DFT results

[HSE06+D3(BJ)] HfTi₂Te₆ (space group P3̄1m), 2D slab, 2 monolayers: computed energy band gap = 0.00 eV
[hybrid DFT (HSE06)] Ruddlesden-Popper SrSm₂Al₂O₇: computed widest band gap in the vicinity of the Fermi level = 3.175 eV, computed highest occupied to lowest unoccupied eigenvalue gap = 3.175 eV, maximum local spin moment = 4.886 Bohr magnetons
[DFT (PBEsol)] ordered AlAs₀.₅Sb₀.₅ (space group Fdd2): V/N = 25.9 Å3/atom
[DFT (r2SCAN)] Ni₂MoGe₃ (space group Pmc2₁): electronic density of states near the Fermi level (within about 0.4 eV) = 0.297 states/eV per atom
[DFT (r2SCAN)] Hg₂Zn₃Se₂Te₃ (space group R3m): CBM effective mass = 0.04 mₑ
[DFT-LDA] YCuSi (space group P4/nmm), Ga_Si defect, on 1 of 8 sublattice sites: electronic density of states near the Fermi level (within about 0.4 eV) = 0.440 states/eV per atom
[rev-vdW-DF2] ZrRuPdGa (space group I4̄m2), Ru_Pd× defect, calculated in a cell of 32 atoms: electronic density of states near the Fermi level (within about 0.4 eV) = 0.379 states/eV per atom
[DFT-LDA] ordered PbSe₀.₈Te₀.₂ (space group I4/mmm), (110) facet, d_slab = 12.4 Å: EA = 3.97 eV
[HSE06+D3(BJ)] TaSe₂ (space group P6̄m2), Ti_Ta defect (site 2 of 3), on 1 of 16 sublattice sites (remark: doubtful: the cells may differ in a second way, such as a distortion that only some of them made, so their differences needn't come from the stated change): electronic density of states near the Fermi level (within about 0.4 eV) = 0.416 states/eV per atom
[HSE06+D3(BJ)] SeS (space group P212121), Cl substituting for S (site 2 of 2), 1 in 16: computed widest band gap in the vicinity of the Fermi level = 1.535 eV, computed highest occupied to lowest unoccupied eigenvalue gap = 1.535 eV, net spin magnetic moment per cell = 1 Bohr magnetons, maximum local spin moment = 0.431 Bohr magnetons
[DFT (r2SCAN)] η-Ta2N3 (space group Pnma) (remark: doubtful: the cell's symmetry or starting geometry may have kept it from a lower structure): enthalpy of formation = -1.23 eV atom⁻¹
[DFT (r2SCAN)] In₅GaSb₆ (space group P2), Va_In× defect (site 3 of 3), calculated in a cell of 24 atoms: average outward displacement of the defect's nearest neighbors = -0.238 Å, maximum atomic displacement in the host lattice = 0.322 Å
[hybrid DFT (HSE06)] GeSc2Te4 (space group I-4m2), (100) surface, 14.6 Å film: surface energy σ = 0.23 J/m2
[N12] PbTiAlSnO₆ (space group Pm): electronic density of states near the Fermi level (within about 0.4 eV) = 0.218 states/eV per atom, highest phonon frequency at q = 0 for the cell used in the calculation = 804.6 cm^-1
[DFT (r2SCAN)] YFe₂GeP (space group I4mm), Ge_P× defect, calculated in a cell of 25 atoms (remark: doubtful: the average over energy may be far from the value at the Fermi level itself, and can even change the other way): electronic density of states near the Fermi level (within about 0.4 eV) = 0.660 states/eV per atom
[DFT (r2SCAN)] Fe₃Pt₂Ni₃ (space group P4mm), Va_Pt× defect (next to 8 Fe and 4 Ni), calculated in a cell of 32 atoms: average outward displacement of the defect's nearest neighbors = -0.051 Å, maximum atomic displacement in the host lattice = 0.093 Å
[hybrid DFT (HSE06)] Rb₃Li₃Zn₂CdS₆ (space group F222): mixing enthalpy with respect to I4̄m2 RbLiCdS₂ and I4̄m2 RbLiZnS₂ = -1.866 meV/atom
[hybrid DFT (HSE06)] Sr2Al2O5 (space group Ima2): enthalpy of formation = -3.07 eV atom⁻¹
[DFT (PBEsol)] α-NaAlH₄, (101) facet, d_slab = 4.5 Å: EA = 1.81 eV
[DFT (r2SCAN)] KScSe₂ (space group R3m), (112̄0) facet, d_slab = 17.7 Å: VBM depth below vacuum = 4.56 eV
[DFT-LDA] NiCu₂Al (space group R3m), (112̄0) facet, d_slab = 3.9 Å (remark: doubtful: it includes the strain energy of another functional's geometry): surface energy σ = 2.26 J/m2
[MACE-MPA-0 (machine-learned potential)] YCo₂Ga₂ (space group I4/mmm) (remark: without LO-TO splitting): highest optical phonon frequency at Γ = 265 cm^-1
[DFT-LDA] Fe₂Al₃Si (space group Fd3̄m), As_Al defect, on 1 of 12 sublattice sites (remark: doubtful: it includes the strain energy of another functional's geometry): substitution energy E_sub = 1.18 eV
[DFT (PBEsol)] MgSc₂Ir (space group Fm3̄m): enthalpy of formation = -0.54 eV atom⁻¹